Relaxed structures from a DFT study of interstitial F at the perfect screw dislocation in Si (Fd-3m)

They can include metastable forms and reference structures, such as a clean host or a free molecule. Learned potentials proposed many of the starting structures, and made any amorphous part.

The defect in the dipole's cell (FSi576, charge -1), relaxed in r2SCAN:
577
Lattice="20.3435 -18.8596 1.9249 19.8426 18.8596 -1.9245 0 0 15.3992" pbc="T T T"
Si 28.89 9.816 -0.959
Si 13.283 8.967 -0.689
Si 26.658 9.071 -0.732
Si 13.277 6.611 -0.625
Si 15.502 9.774 -0.554
Si 24.413 13.008 -0.577
Si 17.759 5.878 -0.463
Si 24.433 5.933 -0.535
Si 19.977 6.685 -0.453
Si 19.971 9.041 -0.496
Si 22.193 9.847 -0.538
Si 15.503 12.132 -0.523
Si 22.19 12.204 -0.487
Si 17.722 12.935 -0.448
Si 17.787 3.524 -0.321
Si 17.702 15.29 -0.316
Si 19.913 16.106 -0.295
Si 15.735 0.364 -0.024
Si 39.058 0.387 0.01
Si 19.851 18.457 -0.046
Si 13.57 -0.454 0.052
Si 5.597 0.441 0.082
Si 24.64 -3.513 0.4
Si 13.507 -2.812 0.364
Si 5.485 2.785 0.362
Si 34.523 3.474 0.38
Si 26.865 -2.715 0.542
Si 32.298 2.655 0.495
Si 11.32 -3.7 0.647
Si 7.717 3.508 0.613
Si 11.308 -6.019 0.719
Si 7.71 5.883 0.708
Si 29.141 -6.669 0.846
Si 30.019 6.668 0.84
Si 29.144 -9.035 0.924
Si 30.02 9.029 0.918
Si 9.056 -6.685 1.043
Si 9.925 9.015 0.974
Si 9.925 6.652 1.053
Si 31.352 -5.886 1.185
Si 27.744 3.643 1.229
Si 27.774 5.978 1.164
Si 12.159 9.765 1.19
Si 25.544 9.85 1.236
Si 31.344 -3.502 1.283
Si 12.202 2.678 1.35
Si 14.407 5.845 1.345
Si 25.545 12.214 1.299
Si 6.766 -2.665 1.377
Si 16.629 6.647 1.436
Si 23.318 6.711 1.401
Si 16.625 9.003 1.386
Si 23.316 9.068 1.369
Si 18.845 9.807 1.428
Si 14.38 12.915 1.389
Si 4.548 -3.488 1.498
Si 33.581 -2.8 1.526
F 29.233 0.25 1.543
Si 25.551 2.803 1.525
Si 14.422 3.487 1.492
Si 21.099 5.906 1.478
Si 18.839 12.162 1.471
Si 21.057 12.969 1.461
Si 10.286 -0.55 1.606
Si 18.91 2.737 1.636
Si 21.12 3.55 1.613
Si 21.031 15.322 1.601
Si 33.448 -0.458 1.801
Si 25.537 0.456 1.849
Si 23.364 -0.384 1.921
Si 2.198 0.417 1.907
Si 12.405 0.355 1.886
Si 18.987 0.387 1.907
Si 35.682 0.362 1.906
Si 16.782 -0.432 1.957
Si 6.677 -0.34 2.029
Si 19.156 -16.121 2.18
Si 21.368 -15.306 2.203
Si 21.282 -3.539 2.216
Si 16.834 -2.784 2.191
Si 21.347 -12.951 2.335
Si 19.091 -6.7 2.343
Si 14.621 -3.59 2.295
Si 23.496 -2.727 2.265
Si 35.65 2.705 2.259
Si 4.36 3.574 2.288
Si 16.881 -12.219 2.373
Si 23.566 -12.149 2.413
Si 16.875 -9.86 2.425
Si 23.566 -9.791 2.446
Si 19.098 -9.056 2.384
Si 14.633 -5.944 2.423
Si 21.311 -5.894 2.357
Si 14.656 -13.023 2.46
Si 25.79 -6.63 2.522
Si 10.156 -2.773 2.515
Si 12.413 -9.09 2.621
Si 25.787 -8.986 2.584
Si 12.417 -6.741 2.631
Si 28.031 -3.493 2.6
Si 31.17 3.491 2.555
Si 28.027 -5.865 2.715
Si 8.814 2.865 2.659
Si 31.155 5.856 2.695
Si 8.71 0.559 2.934
Si 28.893 9.827 2.897
Si 7.935 -5.866 3.034
Si 11.058 5.849 3.044
Si 32.506 -6.741 3.103
Si 28.914 2.926 3.112
Si 26.661 6.707 3.145
Si 26.664 9.067 3.135
Si 7.947 -3.498 3.155
Si 30.234 -2.755 3.242
Si 11.062 3.483 3.185
Si 13.282 6.636 3.228
Si 13.277 8.998 3.162
Si 28.76 0.632 3.306
Si 24.434 5.936 3.322
Si 15.503 9.782 3.295
Si 22.189 9.84 3.308
Si 15.499 12.137 3.324
Si 24.409 12.999 3.261
Si 34.712 -3.589 3.444
Si 17.752 5.87 3.384
Si 19.972 6.679 3.393
Si 19.968 9.035 3.351
Si 22.187 12.197 3.359
Si 17.718 12.942 3.402
Si 36.925 -2.783 3.548
Si 3.397 -2.718 3.479
Si 15.56 2.698 3.474
Si 17.775 3.514 3.523
Si 24.443 3.584 3.454
Si 17.697 15.297 3.534
Si 22.236 2.768 3.559
Si 19.909 16.109 3.558
Si 3.244 -0.378 3.82
Si 26.692 -0.369 3.788
Si 36.869 -0.43 3.777
Si 15.607 0.356 3.832
Si 22.296 0.418 3.828
Si 39.079 0.386 3.83
Si 19.835 18.458 3.823
Si 13.382 -0.46 3.933
Si 20.104 -0.403 3.856
Si 5.409 0.436 3.9
Si 32.501 0.369 3.868
Si 22.493 -16.093 4.102
Si 18.027 -15.345 4.136
Si 17.954 -3.569 4.131
Si 20.165 -2.754 4.111
Si 13.492 -2.804 4.213
Si 5.472 2.794 4.213
Si 34.525 3.492 4.247
Si 18.005 -12.988 4.277
Si 24.687 -12.932 4.34
Si 20.226 -12.181 4.269
Si 20.22 -9.824 4.312
Si 15.757 -6.726 4.336
Si 22.436 -6.663 4.307
Si 17.976 -5.924 4.262
Si 24.627 -3.5 4.256
Si 30.427 -0.581 4.32
Si 13.542 -12.238 4.433
Si 15.759 -9.082 4.366
Si 22.443 -9.021 4.356
Si 24.659 -5.86 4.405
Si 26.848 -2.694 4.395
Si 32.303 2.689 4.395
Si 26.91 -12.153 4.511
Si 13.539 -9.885 4.5
Si 26.911 -9.798 4.524
Si 11.26 -3.527 4.462
Si 7.658 3.682 4.498
Si 11.267 -5.902 4.555
Si 7.67 6.001 4.573
Si 29.147 -6.688 4.7
Si 30.019 6.655 4.688
Si 29.14 -9.047 4.771
Si 9.93 9.022 4.825
Si 30.019 9.019 4.763
Si 9.051 -6.668 4.901
Si 9.922 6.665 4.898
Si 31.4 -6.021 5.017
Si 27.796 5.908 5.04
Si 31.415 -3.699 5.1
Si 12.161 9.771 5.066
Si 25.53 9.868 5.08
Si 25.532 12.223 5.149
Si 6.774 -2.698 5.197
Si 12.211 2.648 5.227
Si 27.786 3.538 5.153
Si 14.406 5.833 5.19
Si 16.625 9.001 5.234
Si 23.31 9.069 5.219
Si 14.387 12.911 5.248
Si 4.553 -3.504 5.336
Si 14.43 3.47 5.345
Si 21.092 5.909 5.326
Si 16.628 6.642 5.285
Si 23.309 6.714 5.251
Si 18.847 9.807 5.276
Si 18.843 12.164 5.316
Si 21.063 12.973 5.307
Si 33.603 -2.809 5.377
Si 25.56 2.794 5.383
Si 21.041 15.329 5.446
Si 8.692 0.531 5.455
Si 18.901 2.738 5.481
Si 21.11 3.554 5.46
Si 33.677 -0.451 5.692
Si 6.573 -0.374 5.734
Si 18.97 0.387 5.73
Si 25.633 0.454 5.711
Si 16.78 -0.435 5.759
Si 23.427 -0.379 5.777
Si 2.198 0.415 5.802
Si 35.84 0.366 5.767
Si 12.302 0.323 5.879
Si 19.163 -16.124 6.023
Si 21.375 -15.314 6.048
Si 16.827 -2.784 6.032
Si 14.617 -3.594 6.139
Si 21.285 -3.533 6.072
Si 23.499 -2.721 6.127
Si 35.679 2.705 6.104
Si 4.357 3.572 6.143
Si 21.352 -12.959 6.183
Si 16.884 -12.21 6.227
Si 19.099 -9.051 6.237
Si 19.093 -6.695 6.197
Si 21.312 -5.889 6.209
Si 14.663 -13.011 6.324
Si 23.571 -12.157 6.262
Si 16.878 -9.854 6.278
Si 23.564 -9.802 6.295
Si 14.633 -5.948 6.264
Si 12.407 -9.088 6.444
Si 25.792 -9.023 6.428
Si 12.409 -6.731 6.433
Si 25.786 -6.662 6.367
Si 28.01 -3.521 6.432
Si 8.821 2.752 6.366
Si 31.123 3.484 6.432
Si 10.163 -2.882 6.507
Si 28.012 -5.884 6.56
Si 31.136 5.854 6.554
Si 28.889 9.818 6.741
Si 10.269 -0.576 6.784
Si 30.399 -0.618 6.775
Si 7.918 -5.863 6.892
Si 11.042 5.843 6.887
Si 32.509 -6.735 7
Si 7.915 -3.498 7.034
Si 30.262 -2.927 6.963
Si 11.03 3.476 7.008
Si 26.643 6.736 6.961
Si 13.286 8.963 7.009
Si 26.653 9.082 6.965
Si 28.915 2.758 7.074
Si 13.278 6.609 7.073
Si 15.504 9.772 7.145
Si 24.412 13.009 7.119
Si 17.758 5.879 7.235
Si 24.428 5.936 7.166
Si 19.975 6.686 7.245
Si 19.97 9.042 7.203
Si 22.191 9.848 7.16
Si 15.506 12.129 7.176
Si 22.188 12.206 7.211
Si 34.719 -3.596 7.298
Si 3.416 -2.719 7.321
Si 15.576 2.707 7.332
Si 24.433 3.582 7.3
Si 17.724 12.933 7.252
Si 36.928 -2.784 7.407
Si 22.225 2.77 7.402
Si 17.785 3.525 7.377
Si 17.705 15.288 7.384
Si 19.916 16.105 7.405
Si 32.434 0.325 7.581
Si 22.268 0.418 7.649
Si 3.37 -0.376 7.678
Si 20.068 -0.403 7.692
Si 26.657 -0.38 7.718
Si 36.89 -0.435 7.676
Si 15.734 0.365 7.673
Si 39.075 0.388 7.704
Si 19.855 18.455 7.655
Si 13.57 -0.453 7.75
Si 5.595 0.441 7.781
Si 22.488 -16.092 7.962
Si 18.045 -15.336 7.983
Si 17.942 -3.565 7.979
Si 20.153 -2.753 7.959
Si 28.774 0.536 7.993
Si 18.015 -12.983 8.125
Si 20.233 -12.179 8.115
Si 17.967 -5.921 8.111
Si 24.639 -3.511 8.103
Si 13.507 -2.811 8.063
Si 5.485 2.784 8.061
Si 34.531 3.476 8.083
Si 24.689 -12.932 8.199
Si 20.223 -9.824 8.16
Si 15.752 -9.081 8.217
Si 22.444 -9.022 8.204
Si 15.747 -6.724 8.187
Si 22.437 -6.666 8.156
Si 24.66 -5.868 8.25
Si 32.313 2.653 8.208
Si 13.526 -12.228 8.286
Si 13.524 -9.864 8.349
Si 11.32 -3.699 8.346
Si 26.859 -2.702 8.254
Si 7.717 3.506 8.313
Si 26.904 -12.135 8.409
Si 26.909 -9.785 8.402
Si 11.307 -6.018 8.418
Si 7.71 5.88 8.408
Si 29.147 -6.683 8.549
Si 30.013 6.675 8.54
Si 29.145 -9.045 8.624
Si 30.021 9.033 8.618
Si 9.055 -6.683 8.742
Si 9.926 9.009 8.675
Si 9.925 6.647 8.753
Si 31.37 -5.934 8.887
Si 27.741 3.686 8.933
Si 27.762 6.007 8.864
Si 12.164 9.748 8.894
Si 25.539 9.86 8.934
Si 31.378 -3.571 8.981
Si 12.202 2.679 9.05
Si 14.407 5.846 9.046
Si 25.543 12.221 8.998
Si 6.765 -2.665 9.076
Si 16.629 6.647 9.137
Si 23.313 6.716 9.1
Si 16.625 9.002 9.087
Si 23.313 9.072 9.069
Si 18.845 9.807 9.129
Si 14.385 12.906 9.092
Si 4.546 -3.487 9.196
Si 33.599 -2.812 9.226
Si 25.555 2.8 9.224
Si 14.422 3.488 9.193
Si 21.095 5.909 9.178
Si 18.839 12.162 9.172
Si 21.057 12.969 9.161
Si 10.286 -0.549 9.305
Si 18.905 2.738 9.336
Si 21.114 3.554 9.312
Si 21.03 15.322 9.303
Si 33.524 -0.465 9.503
Si 25.494 0.443 9.545
Si 23.331 -0.383 9.62
Si 2.2 0.416 9.608
Si 12.406 0.355 9.586
Si 18.977 0.389 9.608
Si 35.733 0.362 9.604
Si 16.775 -0.431 9.658
Si 6.675 -0.34 9.729
Si 19.162 -16.121 9.878
Si 21.371 -15.305 9.902
Si 21.278 -3.541 9.916
Si 16.832 -2.784 9.892
Si 21.349 -12.951 10.035
Si 19.09 -6.7 10.043
Si 14.62 -3.589 9.995
Si 23.488 -2.725 9.963
Si 35.665 2.706 9.957
Si 4.361 3.573 9.988
Si 16.883 -12.217 10.073
Si 23.567 -12.149 10.112
Si 16.876 -9.86 10.125
Si 23.566 -9.792 10.145
Si 19.098 -9.056 10.084
Si 14.633 -5.943 10.123
Si 21.308 -5.895 10.056
Si 14.66 -13.022 10.161
Si 25.791 -6.635 10.22
Si 10.156 -2.772 10.214
Si 31.156 3.492 10.242
Si 12.413 -9.087 10.32
Si 25.786 -8.989 10.283
Si 12.417 -6.739 10.331
Si 28.04 -3.505 10.287
Si 28.027 -5.872 10.411
Si 8.814 2.865 10.359
Si 31.153 5.856 10.39
Si 28.794 0.567 10.496
Si 8.71 0.558 10.634
Si 28.892 9.833 10.595
Si 7.934 -5.864 10.733
Si 11.058 5.848 10.746
Si 32.517 -6.764 10.811
Si 28.909 2.875 10.766
Si 26.65 6.732 10.838
Si 26.659 9.085 10.835
Si 7.947 -3.496 10.855
Si 30.261 -2.809 10.901
Si 11.062 3.482 10.886
Si 13.282 6.634 10.933
Si 13.278 8.995 10.871
Si 24.43 5.942 11.02
Si 15.504 9.78 10.998
Si 22.189 9.841 11.009
Si 15.5 12.135 11.03
Si 24.409 12.999 10.964
Si 34.72 -3.598 11.146
Si 24.438 3.588 11.143
Si 17.752 5.871 11.085
Si 19.971 6.68 11.094
Si 19.968 9.036 11.052
Si 22.187 12.198 11.06
Si 17.718 12.941 11.105
Si 36.93 -2.787 11.25
Si 3.397 -2.719 11.18
Si 15.56 2.699 11.175
Si 17.775 3.515 11.225
Si 17.696 15.296 11.24
Si 22.232 2.772 11.256
Si 19.907 16.108 11.261
Si 26.765 -0.343 11.409
Si 3.243 -0.379 11.523
Si 36.883 -0.434 11.486
Si 15.606 0.357 11.535
Si 22.279 0.422 11.525
Si 32.54 0.366 11.523
Si 39.087 0.385 11.536
Si 19.833 18.457 11.532
Si 13.382 -0.459 11.634
Si 20.093 -0.402 11.558
Si 5.408 0.436 11.601
Si 30.43 -0.571 11.715
Si 22.494 -16.094 11.803
Si 18.037 -15.342 11.836
Si 17.953 -3.569 11.831
Si 20.163 -2.753 11.81
Si 24.638 -3.491 11.945
Si 13.493 -2.803 11.913
Si 5.472 2.795 11.914
Si 34.531 3.494 11.94
Si 18.01 -12.986 11.976
Si 24.687 -12.933 12.039
Si 20.229 -12.179 11.969
Si 20.222 -9.822 12.011
Si 15.757 -6.725 12.035
Si 22.44 -6.66 12.005
Si 17.975 -5.924 11.961
Si 13.541 -12.237 12.131
Si 15.759 -9.081 12.065
Si 22.445 -9.019 12.055
Si 24.663 -5.853 12.1
Si 26.857 -2.667 12.065
Si 32.312 2.686 12.065
Si 26.91 -12.154 12.211
Si 13.54 -9.884 12.199
Si 26.911 -9.8 12.224
Si 11.26 -3.524 12.162
Si 7.658 3.682 12.199
Si 11.268 -5.899 12.255
Si 7.67 6.002 12.273
Si 29.147 -6.693 12.397
Si 30.019 6.663 12.377
Si 29.14 -9.05 12.47
Si 9.929 9.025 12.527
Si 30.02 9.024 12.46
Si 9.051 -6.664 12.6
Si 9.922 6.666 12.599
Si 31.401 -6.034 12.716
Si 27.795 5.92 12.713
Si 31.416 -3.716 12.785
Si 27.78 3.557 12.772
Si 12.157 9.779 12.772
Si 25.531 9.869 12.786
Si 6.775 -2.697 12.897
Si 12.211 2.648 12.929
Si 14.406 5.832 12.894
Si 16.626 9.001 12.936
Si 23.31 9.07 12.921
Si 25.532 12.224 12.853
Si 14.382 12.914 12.95
Si 4.553 -3.504 13.037
Si 14.43 3.47 13.047
Si 21.092 5.909 13.028
Si 16.628 6.642 12.988
Si 23.309 6.714 12.951
Si 18.847 9.807 12.978
Si 18.844 12.164 13.019
Si 21.064 12.973 13.009
Si 33.598 -2.817 13.072
Si 25.564 2.801 13.067
Si 21.041 15.329 13.148
Si 8.692 0.531 13.155
Si 18.902 2.738 13.182
Si 21.112 3.554 13.16
Si 25.654 0.455 13.33
Si 33.662 -0.458 13.378
Si 6.573 -0.374 13.434
Si 18.972 0.388 13.436
Si 16.781 -0.434 13.463
Si 23.441 -0.376 13.45
Si 2.197 0.415 13.507
Si 35.828 0.362 13.466
Si 12.302 0.323 13.581
Si 19.166 -16.125 13.725
Si 21.377 -15.314 13.749
Si 16.828 -2.784 13.732
Si 14.618 -3.593 13.839
Si 21.29 -3.531 13.768
Si 23.507 -2.718 13.816
Si 35.674 2.703 13.801
Si 4.357 3.574 13.844
Si 21.353 -12.958 13.883
Si 16.886 -12.209 13.925
Si 19.101 -9.049 13.936
Si 19.095 -6.693 13.896
Si 21.316 -5.887 13.907
Si 14.665 -13.01 14.019
Si 23.572 -12.156 13.962
Si 16.88 -9.852 13.977
Si 23.565 -9.8 13.994
Si 14.634 -5.947 13.964
Si 12.408 -9.084 14.142
Si 25.793 -9.02 14.126
Si 12.41 -6.728 14.133
Si 25.786 -6.659 14.062
Si 28.004 -3.513 14.101
Si 8.821 2.753 14.066
Si 31.144 3.502 14.102
Si 10.164 -2.881 14.207
Si 30.407 -0.612 14.169
Si 31.14 5.867 14.244
Si 28.011 -5.878 14.252
Si 10.269 -0.576 14.484
Si 7.918 -5.862 14.593
Si 30.247 -2.892 14.615
Si 11.041 5.845 14.587
Si 32.5 -6.723 14.709
Si 7.916 -3.497 14.734
Si 28.913 2.833 14.693
Si 11.029 3.477 14.708
Si 26.652 6.72 14.658
Si 34.708 -3.592 15
Si 3.416 -2.719 15.023
Si 15.578 2.705 15.032
Si 24.439 3.579 14.99
Si 36.918 -2.782 15.11
Si 22.231 2.768 15.1
Si 32.373 0.331 15.242
Si 28.706 0.544 15.192
Si 22.297 0.416 15.342
Si 3.372 -0.376 15.38
Si 20.087 -0.402 15.391
Si 26.613 -0.401 15.372
Si 36.866 -0.433 15.384
Si 22.488 -16.092 15.664
Si 18.042 -15.338 15.682
Si 17.947 -3.564 15.678
Si 20.159 -2.752 15.657
Si 18.013 -12.984 15.824
Si 20.232 -12.179 15.815
Si 17.97 -5.92 15.811
Si 24.689 -12.931 15.899
Si 20.223 -9.824 15.859
Si 15.755 -9.079 15.916
Si 22.445 -9.022 15.903
Si 15.749 -6.722 15.886
Si 22.438 -6.665 15.855
Si 24.662 -5.869 15.947
Si 13.53 -12.222 15.982
Si 13.526 -9.86 16.047
Si 26.905 -12.132 16.109
Si 26.909 -9.781 16.101
